monoclinic HfO2 (P21/c), Ti on Hf's site, net spin 1 μB at charge -1 and 2 μB at charge -2
functional: HSE06 hybrid DFT
remark: such barriers missed their lab check, and real ones can be far lower
classical activation energy for electron capture at charge -1, from the CC diagram: 0.06 eV
Marcus barrier for electron capture in charge state -1: 0.07 eV